First-principles data

PdY2La [Pnma, #62]
functional: r²SCAN
principal component of the electric field gradient at the lanthanum site: 6.05 ×10²¹ V/m²
η of the EFG at La: 0.52
unsigned quadrupole coupling constant (QCC) of La: 30.1 MHz
highest ν_NQR(La): 6.27 MHz
principal component of the electric field gradient at the yttrium site: 4.40 ×10²¹ V/m²
η of the EFG at Y: 0.58

C24H24CoN6O4 [P-1, #2]
functional: r2SCAN+rVV10
principal component of the electric field gradient at the cobalt site: -15.6 ×10²¹ V/m²
η of the EFG at Co: 0.58
unsigned quadrupole coupling constant (QCC) of Co: 158 MHz
highest ν_NQR(Co): 32.7 MHz

CuBiTe2 [P2/m, #10]
functional: r2SCAN+rVV10
principal component of the electric field gradient at the copper site: -0.62 ×10²¹ V/m²
η of the EFG at Cu: 0.35
unsigned quadrupole coupling constant (QCC) of Cu: 3.30 MHz
highest ν_NQR(Cu): 1.68 MHz

Ga5AgY [P4/mmm, #123]
functional: r²SCAN
principal component of the electric field gradient at the yttrium site: -1.31 ×10²¹ V/m²
η of the EFG at Y: 0.00
principal component of the electric field gradient at the silver site: -0.24 ×10²¹ V/m²
η of the EFG at Ag: 0.00

Fe6Ge2Si [P-62m, #189]
functional: r²SCAN
principal component of the electric field gradient at the germanium site: 9.70 ×10²¹ V/m²
η of the EFG at Ge: 0.00
unsigned quadrupole coupling constant (QCC) of Ge: 46.0 MHz
highest ν_NQR(Ge): 7.66 MHz
principal component of the electric field gradient at the silicon site: -0.14 ×10²¹ V/m²
η of the EFG at Si: 0.00

HfBa4O6 [R-3c, #167]
functional: r²SCAN
principal component of the electric field gradient at the hafnium site: -0.49 ×10²¹ V/m²
η of the EFG at Hf: 0.00
unsigned quadrupole coupling constant (QCC) of Hf: 39.7 MHz
highest ν_NQR(Hf): 8.50 MHz
principal component of the electric field gradient at the oxygen site: -1.06 ×10²¹ V/m²
η of the EFG at O: 0.71

ScFe2C2 [Fddd]
functional: r²SCAN
principal component of the electric field gradient at the scandium site: -4.93 ×10²¹ V/m²
η of the EFG at Sc: 0.03
unsigned quadrupole coupling constant (QCC) of Sc: 26.2 MHz
highest ν_NQR(Sc): 5.61 MHz
principal component of the electric field gradient at the iron site: 2.59 ×10²¹ V/m²
η of the EFG at Fe: 0.39

VCdNaO4 [Cmcm, #63]
functional: r²SCAN
principal component of the electric field gradient at the sodium site: -0.153 ×10²¹ V/m²
η of the EFG at Na: 0.73
unsigned quadrupole coupling constant (QCC) of Na: 0.384 MHz
highest ν_NQR(Na): 0.208 MHz
principal component of the electric field gradient at the cadmium site: -17.1 ×10²¹ V/m²
η of the EFG at Cd: 0.62

ZrSc2C2 [R-3m, #166]
functional: r²SCAN
principal component of the electric field gradient at the scandium site: 0.67 ×10²¹ V/m²
η of the EFG at Sc: 0.00
unsigned quadrupole coupling constant (QCC) of Sc: 3.56 MHz
highest ν_NQR(Sc): 0.763 MHz
principal component of the electric field gradient at the zirconium site: -1.59 ×10²¹ V/m²
η of the EFG at Zr: 0.00

RuOF2 [P2_1/c, #14]
functional: r²SCAN
principal component of the electric field gradient at the ruthenium site: 10.3 ×10²¹ V/m²
η of the EFG at Ru: 0.68
unsigned quadrupole coupling constant (QCC) of Ru: 115 MHz
highest ν_NQR(Ru): 31.9 MHz
principal component of the electric field gradient at the oxygen site: 6.47 ×10²¹ V/m²
η of the EFG at O: 0.54

C24H36N2O6S2 [P-1]
functional: r2SCAN+rVV10
principal component of the electric field gradient at the nitrogen site: 1.90 ×10²¹ V/m²
η of the EFG at N: 0.08
unsigned quadrupole coupling constant (QCC) of N: 0.941 MHz
highest ν_NQR(N): 0.725 MHz
principal component of the electric field gradient at the sulfur site: -0.56 ×10²¹ V/m²
η of the EFG at S: 0.23

Co12DyB6 [R-3m, #166]
functional: r²SCAN
principal component of the electric field gradient at the boron site: 0.73 ×10²¹ V/m²
η of the EFG at B: 0.67
unsigned quadrupole coupling constant (QCC) of B: 0.714 MHz
highest ν_NQR(B): 0.383 MHz